{"formula": "hexagonal CdH₂O₂", "case": "free-standing 2D crystal, 3 layers", "xc": "r2SCAN+D3(BJ)", "conduction-band effective mass [mₑ]": 0.33}
{"formula": "tetragonal CdGe₂MgP₄", "sg": "#82", "xc": "DFT-PBEsol", "remark": "doubtful", "conduction-band effective mass [mₑ]": 0.19}